DFT results

Task: estimate the HSE12 result for Al5GaP6 [C222].
Answer: theoretical min. direct gap 2.528 eV

Task: estimate the r2SCANh result for AlBaGaSe4 [P4/nbm] ((001) in-plane biaxial strain of +0.75%).
Answer: theoretical min. direct gap 3.241 eV